First-principles data

Q: What does r2SCAN+rVV10 give for one zirconium atom on an unsupported 1T-HfSe<sub>2</sub> monolayer with two selenium vacancies, one on each side, at the closest possible distance (at its adsorption site) (remark: the spin state depends on the k-mesh)?
A: The Hirshfeld spin moment of Zr is 0.62 μ_B and the N↑ − N↓ is 0.0 μ_B.